DFT results

r2SCAN shifted to the HSE06 gap gives tetragonal Ba3SrF8 (space group I4/mmm) a direct absorption edge (α = 1 μm⁻¹) of 8.84 eV, a calculated absorption edge offset above E_g of 0.17 eV, a direct absorption edge (α = 10 μm⁻¹) of 9.52 eV, a direct absorption coefficient at 589 nm of 0.00 per μm and a photovoltaic efficiency limit of a 0.5 μm film from direct optical transitions of 0.0 %. r2SCAN+rVV10 predicts that triclinic C18H15FN2O2 (space group P-1) has an electron band mass of 8.60 m₀. r²SCAN predicts that cubic CaRu4P12 (space group Im-3) has an average volume per atom of 15.4 Å^3/atom. r²SCAN predicts that rhombohedral CoFeN2 (space group R3m) has a free-carrier plasma energy without interband screening of 2.70 eV, a lowest plasmon excitation energy of 17.98 eV, a solar absorptance α_s (opaque) of 44 %, a visible light transmittance of a 10 nm film of 24 % and an average interband dielectric loss factor ε″ over the 800–2500 nm band of 32. r2SCAN shifted to the HSE06 gap gives orthorhombic SrAlON (space group Pca2_1) a n_a(589 nm) of 1.95, a refractive index n_b at 589 nm of 2.03 and an index of refraction for c-polarized light (589 nm) of 1.94. r2SCAN+U predicts that monoclinic TlCeW2O8 (space group C2/c) has a zz component of the Tl electric-field-gradient tensor in its principal axis system of -2.63 ×10²¹ V/m², an EFG asymmetry parameter η at the Tl site of 0.86, a zz component of the W electric-field-gradient tensor in its principal axis system of 29.7 ×10²¹ V/m² and an EFG asymmetry parameter η at the W site of 0.82. r²SCAN predicts that cubic Y2Pt2S7 (space group Fd-3m) has an average volume per atom of 20.5 Å^3/atom. r²SCAN predicts that tetragonal TbRu2Ge2 (space group I4/mmm) has an E_f of -0.72 eV per atom. r²SCAN gives Sc6RhAl5 (space group Cmmm) an elastic constant C11 of 182 GPa, an elastic constant C12 of 6.9 GPa, an elastic constant C13 of 81.0 GPa, an elastic constant C22 of 186 GPa, an elastic constant C23 of 74.9 GPa and an elastic constant C33 of 116 GPa. r2SCAN+rVV10 predicts that triclinic CsNiP (space group P-1) has an E_f of -0.53 eV per atom. r²SCAN gives cubic MgVRh2 (space group Fm-3m) a C_abs/V of a small sphere in water (400–700 nm) of 11 μm²/μm³ and a C_abs/V of a small sphere in water (700–1350 nm) of 4.8 μm²/μm³. r²SCAN predicts that BaEuAg2P2 (space group P-3m1) has a saturation magnetisation μ_0M_s of 0.56 T and an electron spin polarisation at ε_F of 85 %.